Simulation summary

formula & case & functional & remark & result \\
\hline
hexagonal wurtzite Ga₀.₆₇Sc₀.₃₃N(0001) slab between the Si-terminated (111) surfaces of two NiSi₂ electrodes shorted together & 8 cation planes thick, ordered alloy with zigzag chains of the rarer cation, fluorite-type NiSi2 strained to fit the film, abrupt single-domain model, planes counted from the interface that the polarization points away from & r²SCAN+rVV10 & not checked against measurements & mean cation Bader charge in cation plane 7 1.69 e; mean cation Bader charge in cation plane 8 1.50 e \\
(0001)-oriented wurtzite Al₀.₆₇Sc₀.₃₃N between shorted (111)-oriented platinum electrodes & 8 cation planes thick, ordered alloy with zigzag chains of the rarer cation, fcc Pt strained to fit the film, single domain, with In in place of all the outermost cations at its top interface, polarized toward the top interface, planes counted from the interface that the polarization points away from & r²SCAN+rVV10 & not checked against measurements & mean cation Bader charge in cation plane 7 2.23 e; mean cation Bader charge in cation plane 8 1.40 e \\
t-PbZr₀.₅Ti₀.₅O₃(001) (space group P4mm) between Co-terminated CoAl(001) electrodes in short circuit & 17 cation planes thick, ending in PbO, ordered alloy, CsCl-type CoAl strained to fit the film, abrupt single-domain model, planes counted from the interface that the polarization points away from & r²SCAN+rVV10 & not checked against measurements & mean cation Bader charge in cation plane 7 1.40 e; mean cation Bader charge in cation plane 8 2.46 e; mean cation Bader charge in cation plane 9 1.40 e; mean cation Bader charge in cation plane 10 2.46 e; mean cation Bader charge in cation plane 11 1.40 e; mean cation Bader charge in cation plane 12 2.46 e \\
MFM capacitor of tetragonal (P4mm) PbZr₀.₅Ti₀.₅O₃ (001) with its TiC(001) top and bottom electrodes shorted & 17 cation planes thick, ending in (Zr,Ti)O2, ordered alloy, rock-salt TiC strained to fit the film, abrupt single-domain model, planes counted from the interface that the polarization points away from & r²SCAN+rVV10 & not checked against measurements; the electrode is strained by up to 7.7% & mean cation Bader charge in cation plane 7 2.46 e; mean cation Bader charge in cation plane 8 1.40 e; mean cation Bader charge in cation plane 9 2.46 e; mean cation Bader charge in cation plane 10 1.40 e; mean cation Bader charge in cation plane 11 2.46 e; mean cation Bader charge in cation plane 12 1.40 e \\
a shorted capacitor of polar (Pca21) HfO2 (001) between W(110) electrodes & 8 cation planes thick, bcc W strained to fit the film, abrupt single-domain model, polarization counted from cubic fluorite, with 1/2 O removed and 1/2 N added for each outermost cation at its top interface, polarized away from the top interface, planes counted from the interface that the polarization points away from & r²SCAN+rVV10 & not checked against measurements & mean cation Bader charge in cation plane 7 2.65 e; mean cation Bader charge in cation plane 8 2.28 e \\